Within PBEsol, the band of the antisymmetric C-H stretch of CH3 bonded to O (2 modes per cell) at the reacting site after the step O-H* + SiMe3(OMe) → O-SiMe2(OMe)* + CH4 on OH-terminated amorphous SiO2 (4.1 OH nm⁻²) (lateral cell size 1.5 nm²) (remark: one small patch, and a learned potential made the glass; the product may have lower forms) is found to have a ⟨d⟩ of the stretching bonds of 1.103 Å.
The band of the Si-N stretch of NH2 bonded to Si (3 modes per cell) at the reacting site before the step N-H* + Si(nPr)(OMe)3 → N-Si(nPr)(OMe)2* + MeOH on β-Si3N4(0001) with 6.0 NH2/nm² and 6.0 NH/nm² (lateral cell size 1.5 nm²) was studied in PBEsol, where its ⟨d⟩ of the stretching bonds equals 1.732 Å.
Within rev-vdW-DF2, the band of the symmetric Ru-O stretch of O bonded to Mo and two Ru (one mode per cell) at the reacting site after the step MoO2Cl2 → MoO2Cl* + Cl* on Ru(0001), with a quarter layer of O in hcp hollows (2×2) (1.0 nm² cell) (remark: the product may have lower forms) is found to have a ⟨d⟩ of the stretching bonds of 2.118 Å.
The band of the antisymmetric Si-Cl stretch of Cl bonded to Si (2 modes per cell) at the reacting site after the step SiCl4(g) → SiCl3* + Cl* (at two bonded surface atoms (bare Si and bare Si)) on otherwise H-covered Si(110) (1.3 nm² cell) was studied in rev-vdW-DF2 (remark: the product may have lower forms), where its ⟨d⟩ of the stretching bonds equals 2.065 Å.
Within rev-vdW-DF2, the band of the antisymmetric Co-C stretch of CH bonded to two C and Co (one mode per cell) at the reacting site after the step CoCp(CO)2 → Co(C5H5)(CO)* + CO* on adsorbate-free Mo(110) (lateral cell size 1.1 nm²) (remark: the product may have lower forms) is found to have a ⟨d⟩ of the stretching bonds of 2.091 Å.
Within rev-vdW-DF2, the band of the W-C stretch of CH bonded to two C and W (mixed with the skeletal bend at CH bonded to two C and two W; skeletal bend at CH bonded to two C and W; the lower in wavenumber of 2 such; one mode per cell) at the reacting site after the step aniline → NHPh* + H* (aniline dissociates at a bond to H) on adsorbate-free W(110) (lateral cell size 1.1 nm²) (remark: the product may have lower forms) is found to have a ⟨d⟩ of the stretching bonds of 2.250 Å.
Within rev-vdW-DF2, the band of the Si-H stretch of SiH3 bonded to O (the 3rd highest in wavenumber of 3 such; one mode per cell) at the reacting site before the step O-H* + O-SiH3* → (O)2SiH2* + H2 (earlier: SiH3(NiPr2) binds at O-H and loses NiPr2 as HNiPr2) on amorphous InGaZnO4 with 6.9 OH per nm² (1.2 nm² cell) (remark: one small patch, and a learned potential made the glass) is found to have a ⟨d⟩ of the stretching bonds of 1.508 Å.
Within r2SCAN+rVV10, the band of the symmetric Ge-H stretch of GeH3 bonded to Ge (one mode per cell) at the reacting site after the step GeH4(g) → GeH3* + H* (at the two atoms of one dimer (bare Ge and bare Ge)) on clean Ge(001)-2×1 (2.6 nm² cell) (remark: the product may have lower forms) is found to have a ⟨d⟩ of the stretching bonds of 1.530 Å and a bond-parallel Cartesian force constant k∥ between the two bonded atoms of 15.7 eV/Å².
The band of the Hf-O stretch of OH bonded to Hf (one mode per cell) at the reacting site before the step O-H* + MoOCl4 → O-MoOCl3* + HCl on hydroxylated (-111) surface of monoclinic HfO2 with 2.3 terminal OH/nm² and 2.3 bridging OH/nm² (lateral cell size 1.3 nm²) was studied in PBEsol (remark: other bonds also changed, which the equation doesn't show), where its ⟨d⟩ of the stretching bonds equals 2.049 Å.
The band of the Mo-F stretch of F bonded to Mo (mixed with the Al-F stretch of F bonded to Al and Mo; one mode per cell) at the reacting site after the step MoF6 → MoF5* + F* on adsorbate-free Al(111) (lateral cell size 1.1 nm²) was studied in rev-vdW-DF2 (remark: the product may have lower forms), where its ⟨d⟩ of the stretching bonds equals 1.904 Å.
The band of the symmetric C-H stretch of CH3 bonded to Pt (2 modes per cell) at the reacting site after the step Pt(MeCp)Me3 → Pt(MeCp)Me2* + Me* on adsorbate-free Ir(111) (lateral cell size 1.0 nm²) was studied in rev-vdW-DF2 (remark: other bonds also changed, which the equation doesn't show; the product may have lower forms), where its ⟨d⟩ of the stretching bonds equals 1.101 Å.